Simulation summary

When CeScPaO₆ in Imm2, No. 44 is calculated with r2SCAN+U, the shear modulus is 77 GPa and the E is 206 GPa. We ran r2SCAN meta-GGA on Ta₃V₂WSi in Cmm2, No. 35 and found that its shear modulus is 88 GPa and its E is 234 GPa. When dolomite-type MnSn(BO₃)₂ is calculated with r2SCAN+U, the shear modulus is 73 GPa and the E is 189 GPa. When Mg₃CoO₄ in Pm3̄m, No. 221 is calculated with r2SCAN+U, the shear modulus is 120 GPa and the E is 293 GPa. We ran r2SCAN meta-GGA on LaAlSi in I4₁md, No. 109 and found that its shear modulus is 59 GPa and its E is 144 GPa. We ran r2SCAN+rVV10 on BrF₃ (bromine trifluoride) in Cmc2₁, No. 36 and found that its shear modulus is 10 GPa and its E is 25 GPa. When LaAsTe in Pnma, No. 62 is calculated with r2SCAN meta-GGA, the shear modulus is 37 GPa and the E is 92 GPa. When Au₃Sn in Pmmn, No. 59 is calculated with r2SCAN meta-GGA, the shear modulus is 8 GPa and the E is 24 GPa. We ran DFT (PBE) on La₂Co₃Ge₅ in Ibam, No. 72 and found that its shear modulus is 53.1 GPa and its E is 137 GPa. When Sc3Ni4Si4 in Immm is calculated with r2SCAN meta-GGA, the shear modulus is 101.7 GPa and the E is 249 GPa. When CaMoO₄ (calcium molybdate) in Cmcm, No. 63 is calculated with r2SCAN meta-GGA, the shear modulus is 23 GPa and the E is 59 GPa. Experiment gives CaMoO4 (I41/a) a Young's modulus of 103 GPa. Experiment gives CaMoO4 (tetragonal, I41/a) a shear modulus of 40 GPa (single crystal, 298 K, Hill average of single-crystal constants, adiabatic, ultrasonic pulse). When SrZn₂Sb₂ in P3̄m1, No. 164 is calculated with r2SCAN meta-GGA, the shear modulus is 19 GPa and the E is 51 GPa. We ran r2SCAN+rVV10 on SrBi₂O₄ in I4/mmm, No. 139 and found that its shear modulus is 27 GPa and its E is 70 GPa. We ran r2SCAN+rVV10 on GdMg₅Bi₄ in P3̄m1, No. 164 and found that its shear modulus is 17 GPa and its E is 44 GPa. We ran r2SCAN meta-GGA on ZnBe₄O₅ in I4̄, No. 82 and found that its shear modulus is 124.3 GPa and its E is 310 GPa. We ran r2SCAN meta-GGA on tetragonal zirconium oxysulfide in P4/nmm, No. 129 and found that its shear modulus is 93 GPa and its E is 238 GPa. When KMgP in P4/nmm, No. 129 is calculated with r2SCAN meta-GGA, the shear modulus is 22 GPa and the E is 54 GPa. When BiPtSe in P213 is calculated with r2SCAN meta-GGA, the shear modulus is 36 GPa and the E is 95 GPa. We ran r2SCAN+rVV10 on Cs₂ZnPdF₆ in Fm3̄m, No. 225 and found that its shear modulus is 37 GPa and its E is 96 GPa. When Sc₆NiTe₂ in P6̄2m, No. 189 is calculated with r2SCAN meta-GGA, the shear modulus is 29 GPa and the E is 77 GPa. We ran DFT (PBE) on Ti4Mo2Al3 in P-31m and found that its shear modulus is 52.6 GPa and its E is 141 GPa. We ran r2SCAN+rVV10 on γ-uranyl hydroxide and found that its shear modulus is 13 GPa and its E is 34 GPa. We ran r2SCAN meta-GGA on PtIr₃S₆ in Pc, No. 7 and found that its shear modulus is 81 GPa and its E is 210 GPa. We ran r2SCAN meta-GGA on BaSrIn₂Sn₂ in P6₃/mmc, No. 194 and found that its shear modulus is 22 GPa and its E is 55 GPa.